Computed values

## amorphous In-Ga-Zn oxide (In:Ga:Zn = 1:3:2), In atom (bonded to 6 O; 3.35 Å from the defect) at an O vacancy holding one H (charge -1; as H on metal; the missing O was bonded to 2 Ga and 1 Zn; nearest metals Zn at 1.9 Å, Ga at 2.0 Å, Ga at 2.7 Å, Ga at 3.2 Å and In at 3.4 Å)
LAK on r2SCAN geometries results
remark: such values missed their lab check, which had only other elements; a learned potential made the glass; metals trap two of the electrons, and in HSE06 such forms are almost never as stable as charge +1
¹¹⁵In C_Q: 351 MHz

## InGaZnO₄ (amorphous, low density, 5.24 g/cm³), In atom (with a share of the trapped electrons; neighbours O at 2.12, 2.15 and 2.23 Å; nearest metal Ga at 2.72 Å; 3.9 Å from the defect) at an O vacancy holding one H (charge -1; as H on metal; the missing O was bonded to 2 In and 1 Ga; nearest metals Ga at 1.8 Å, In at 2.2 Å, In at 2.5 Å, Ga at 3.2 Å and In at 3.5 Å)
LAK on r2SCAN geometries results
remark: such values missed their lab check, which had only other elements; a learned potential made the glass; metals trap two of the electrons, and in HSE06 such forms are almost never as stable as charge +1; includes a lasting rearrangement of the glass
¹¹⁵In C_Q: -319 MHz
quadrupolar asymmetry parameter ηQ: 0.68

## amorphous oxide of In and Ga in the atomic ratio 3:1, In atom (with a share of the trapped electrons; neighbours O at 2.11, 2.20, 2.24 and 2.31 Å; nearest metal In at 2.71 Å; 4.65 Å from the defect) at an O vacancy holding one H (charge -1; as H on metal; the missing O was bonded to 2 In and 2 Ga; nearest metals Ga at 2.0 Å, In at 2.2 Å, In at 2.4 Å, Ga at 2.5 Å and Ga at 3.3 Å)
HSE06 on r2SCAN geometries results
remark: such values missed their lab check, which had only other elements; a learned potential made the glass; it may ionize in a larger cell; metals trap two of the electrons, and in HSE06 such forms are almost never as stable as charge +1; includes a lasting rearrangement of the glass
¹¹⁵In C_Q: -338 MHz
quadrupolar asymmetry parameter ηQ: 0.24

## glassy In₂O₃, In atom (bonded to 6 O; to 5 O without the defect; 2.61 Å from the defect) at interstitial H (charge +1; as a hydroxyl; nearest metals In at 2.6 Å, In at 2.8 Å, In at 2.9 Å, In at 3.2 Å and In at 3.3 Å)
HSE06 on r2SCAN geometries results
remark: such values missed their lab check, which had only other elements; a learned potential made the glass; the sign means little, as η is near 1
¹¹⁵In C_Q: 235 MHz

## amorphous oxide of In and Zn in the atomic ratio 1:3, In atom (bonded to 5 O; 4.00 Å from the defect) at an O vacancy holding one H (charge +1; as H on metal; the missing O was bonded to 1 In and 3 Zn; nearest metals Zn at 1.9 Å, Zn at 2.0 Å, In at 2.3 Å, Zn at 2.4 Å and Zn at 3.1 Å)
HSE06 on r2SCAN geometries results
remark: such values missed their lab check, which had only other elements; a learned potential made the glass
¹¹⁵In C_Q: 174 MHz

## amorphous phase of In-Ga-Zn-O with 3:1:1 cation stoichiometry, In atom (bonded to 5 O; 3.45 Å from the defect) at an O vacancy (charge 0; the missing O was bonded to 1 In and 2 Ga; nearest metals Ga at 1.6 Å, In at 1.7 Å, Ga at 2.4 Å, Zn at 2.6 Å and In at 3.4 Å)
DFT (r2SCAN) results
remark: such values missed their lab check, which had only other elements; a learned potential made the glass
¹¹⁵In C_Q: -218 MHz
quadrupolar asymmetry parameter ηQ: 0.56

## amorphous phase of In-Ga-Zn-O with 4:2:3 cation stoichiometry, In atom (bonded to 5 O at 2.05 to 2.24 Å), pristine structure from quench run 3
r2SCAN with semicore states results
remark: such values missed their lab check, which had only other elements; a learned potential made the glass
¹¹⁵In C_Q: 251 MHz

## amorphous phase of In-Ga-Zn-O with 10:1:1 cation stoichiometry, In atom (bonded to 6 O at 2.10 to 2.26 Å) (the lower in coupling of 2 such), pristine structure from quench run 1
r2SCAN with semicore states results
remark: such values missed their lab check, which had only other elements; a learned potential made the glass; the sign means little, as η is near 1
¹¹⁵In C_Q: 195 MHz

## amorphous phase of In-Ga-Zn-O with 2:1:1 cation stoichiometry, In atom (bonded to 6 O; 2.62 Å from the defect) at interstitial H (charge -1; as a hydroxyl; nearest metals In at 2.6 Å, Zn at 2.6 Å, In at 2.6 Å, In at 2.6 Å and Zn at 2.7 Å)
DFT (r2SCAN) results
remark: such values missed their lab check, which had only other elements; a learned potential made the glass; it may ionize in a larger cell; metals trap two of the electrons, and in HSE06 such forms are almost never as stable as charge +1
¹¹⁵In C_Q: 186 MHz
quadrupolar asymmetry parameter ηQ: 0.89

## amorphous oxide of In and Zn in the atomic ratio 1:1, In atom (bonded to 5 O; to 4 O without the defect; 3.97 Å from the defect) at an O vacancy holding one H (charge +1; as H on metal; the missing O was bonded to 2 In and 1 Zn; nearest metals In at 2.0 Å, Zn at 2.1 Å, In at 2.2 Å, In at 3.1 Å and Zn at 3.7 Å)
DFT (r2SCAN) results
remark: such values missed their lab check, which had only other elements; a learned potential made the glass
¹¹⁵In C_Q: -294 MHz
quadrupolar asymmetry parameter ηQ: 0.59

## amorphous In-Ga-Zn oxide (In:Ga:Zn = 3:1:2), In atom (bonded to 6 O at 2.05 to 2.41 Å), defect-free, quenched sample 4
HSE06 on r2SCAN geometries results
remark: such values missed their lab check, which had only other elements; a learned potential made the glass; the sign means little, as η is near 1
¹¹⁵In C_Q: -322 MHz

## amorphous phase of In-Ga-Zn-O with 4:1:1 cation stoichiometry, In atom (bonded to 6 O at 2.09 to 2.40 Å), pristine structure from quench run 3
r2SCAN with semicore states results
remark: such values missed their lab check, which had only other elements; a learned potential made the glass
¹¹⁵In C_Q: -124 MHz

## amorphous In-Ga-Zn oxide (In:Ga:Zn = 5:1:6), In atom (bonded to 6 O; 2.62 Å from the defect) at interstitial H (charge -1; as H on metal; nearest metals Zn at 1.7 Å, In at 2.0 Å, In at 2.6 Å, Zn at 3.0 Å and Ga at 3.1 Å)
HSE06 on r2SCAN geometries results
remark: such values missed their lab check, which had only other elements; a learned potential made the glass; usually not the lowest form at this charge
¹¹⁵In C_Q: 193 MHz

## amorphous phase of In-Ga-Zn-O with 2:2:1 cation stoichiometry, In atom (bonded to 5 O; 2.78 Å from the defect) at interstitial H (charge -1; as a hydroxyl; nearest metals Zn at 2.6 Å, In at 2.7 Å, In at 2.8 Å, In at 3.0 Å and Ga at 3.2 Å)
HSE06 on r2SCAN geometries results
remark: such values missed their lab check, which had only other elements; a learned potential made the glass; metals trap two of the electrons, and in HSE06 such forms are almost never as stable as charge +1; includes a lasting rearrangement of the glass
¹¹⁵In C_Q: 167 MHz